crystal; space group; method; result
Mg₂HfZn₆; No. 71; r²SCAN; "plasma energy 5.66 eV; root mean square (RMS) electron velocity on the Fermi surface 7.87 ×10⁵ m/s; resistivity–mean free path product (ρλ) 12.9 ×10⁻¹⁶ Ω m²; lowest free-carrier plasma energy 4.83 eV; maximum plasma frequency 6.87 eV; resistivity scaling figure of merit ρλ for the best axis 8.62 ×10⁻¹⁶ Ω m²"
AuTc(PO₄)₂; No. 2; r²SCAN; "O 2p PDOS per atom integrated over occupied states 5.0; O 2p-band center vs. VBM (occupied states) -4.44 eV"